Computed values

[PET-OMat-S (machine-learned potential)] MnFe2Ni3(110) surface (Pmmm, No. 47), slab thickness = 4.0 Å: specific surface energy = 1.98 J/m²
[LDA] white tin (elemental tin), (110) surface, slab thickness = 10.5 Å (remark: doubtful: it includes the strain energy of another functional's geometry): specific surface energy = 0.67 J/m²; vs measured: Sn (I41/amd): mean surface energy 0.68 J/m² (at the melting point)
[PET-MAD-S 1.6 (machine-learned potential)] SnSeS(110) surface (Imma, No. 74), slab thickness = 5.3 Å: specific surface energy = 0.33 J/m²
[PET-MAD-S 1.6 (machine-learned potential)] MoGe2 (Pnma), (001) surface, 17.1 Å film: specific surface energy = 2.54 J/m²
[SevenNet-l3i5 (machine-learned potential)] MgZnO2(11-20) surface (R3m, No. 160), slab thickness = 8.2 Å: specific surface energy = 1.08 J/m²
[PBEsol] TiMo(100) surface (Cmmm, No. 65), slab thickness = 6.3 Å: specific surface energy = 2.81 J/m²
[MACE-MPA-0+D3(BJ) (machine-learned potential)] BaZrO3 (I4/mcm), (100) surface, 6.0 Å film: specific surface energy = 1.18 J/m²
[PBE] TaW(010) surface (Cmmm, No. 65), slab thickness = 6.9 Å (remark: doubtful: it includes the strain energy of another functional's geometry): specific surface energy = 2.85 J/m²
[r2SCAN+rVV10] strontium zirconium trioxide(001) surface (Pnma, No. 62), slab thickness = 5.8 Å (remark: doubtful: it includes the strain energy of another functional's geometry): specific surface energy = 1.40 J/m²
[PBE] TaSiC2(11-20) surface (P63mc, No. 186), slab thickness = 4.8 Å: specific surface energy = 1.92 J/m²
[r2SCAN+rVV10] NiSb2 (Pnnm), (010) surface, 6.3 Å film: specific surface energy = 1.14 J/m²
[MACE-MPA-0 (machine-learned potential)] HfTi2N3(10-10) surface (P-3m1, No. 164), slab thickness = 10.6 Å: specific surface energy = 2.53 J/m²
[PBE] rock-salt KCl (Fm-3m), (001) surface, 9.3 Å film (remark: doubtful: it includes the strain energy of another functional's geometry): specific surface energy = 0.11 J/m²; vs measured: surface energy 0.11 J/m² (single crystal, (001) face, 298 K, in air, cleavage)
[r2SCAN+rVV10] aluminum orthoniobate(010) surface (Pbcn, No. 60), slab thickness = 5.6 Å: specific surface energy = 1.06 J/m²
[PBE] SnSiO4(010) surface (Cmmm, No. 65), slab thickness = 12.9 Å (remark: doubtful: it includes the strain energy of another functional's geometry): specific surface energy = 1.04 J/m²
[EAM (force field)] AgAl(10-11) surface (R-3m, No. 166), slab thickness = 5.1 Å: specific surface energy = 1.05 J/m²
[PBE] AlCu(11-20) surface (R-3m, No. 166), slab thickness = 9.6 Å (remark: doubtful: it includes the strain energy of another functional's geometry): specific surface energy = 1.11 J/m²
[r2SCAN] TaVO5(010) surface (P21/m, No. 11), slab thickness = 7.5 Å: specific surface energy = 0.65 J/m²
[PET-OMat-S (machine-learned potential)] IrCo2Ga3(110) surface (P4/mmm, No. 123), slab thickness = 4.1 Å: specific surface energy = 1.38 J/m²
[PET-OMAD-S (machine-learned potential)] Cd3Se2Te (Cmc21), (110) surface, 13.0 Å film: specific surface energy = 0.26 J/m²
[PBEsol] ZrVSe4 (Pc), (010) surface, 6.3 Å film: specific surface energy = 0.73 J/m²
[PBE] indium mononitride(110) surface (F-43m, No. 216), slab thickness = 3.6 Å: specific surface energy = 1.04 J/m²
[PBE+D3] β-tritin tetranitride(10-10) surface, slab thickness = 7.6 Å: specific surface energy = 1.26 J/m²
[r2SCAN] FeB-type YNi (Pnma), (010) surface, 8.2 Å film: specific surface energy = 1.38 J/m²